Compound & Case & Method & Remark & Result \\
\hline
a-InGaZnO$_4$ (low density, 5.53 g/cc) & Zn atom (neighbours O at 2.01, 2.02, 2.03 and 2.47 Å; H at 1.71 Å; nearest metal Zn at 2.81 Å; 1.71 Å from the defect) at interstitial H (charge -1; as H on metal; nearest metals Zn at 1.7 Å, In at 1.9 Å, Zn at 2.9 Å, In at 2.9 Å and In at 3.4 Å) & HSE06 on r2SCAN geometries & such values missed their lab check; a learned potential made the glass; usually not the lowest form at this charge & ⁶⁷Zn quadrupolar coupling constant C_Q -19.3 MHz; quadrupolar asymmetry parameter η$_Q$ 0.61 \\
NH$_2$/NH-terminated amorphous Si$_3$N$_4$ (4.3 NH$_2$/nm², 4.3 NH/nm²) & reaction N-H* + Ru(EtCp)2 → N-Ru(EtCp)* + EtCpH (Ru(EtCp)2 = bis(ethylcyclopentadienyl)ruthenium) at a full inhibitor layer of benzotriazole (bound by benzotriazole + NH2* → C6H4N3* + NH3; 3.4 per nm²), less one molecule per cell,, lateral cell area 1.16 nm², under 10 Pa of gas & transition-state theory on optB88-vdW//r2SCAN+rVV10 & not checked against measurements; its edge-sharing tetrahedra may be unusually reactive; one patch of a glass that a learned potential made; the slab has a lower form; with estimated vibrations & Arrhenius activation energy for reaction from the adsorbed state (250 °C) 2.73 eV; log10 of the rate constant from the adsorbed state in s⁻¹ at 250 °C -13.4; log10(k$_{rev}$/s⁻¹) at 250 °C 5.9; E$_a$ for desorption of the gaseous product (Arrhenius, 250 °C) 0.84 eV; log10 k$_{des}$ (k$_{des}$ in s⁻¹) for the gaseous product at 250 °C 10.3; log10 γ (γ = reaction probability per collision) at 250 °C -19.4 \\